Simulation summary

DFT-r2SCAN run on orthorhombic Si2N2O (space group Cmc2_1), interstitial Ca (Ca_i) diffusion, charge state +2 finished: migration barrier along [0 0 1] = 1.03 eV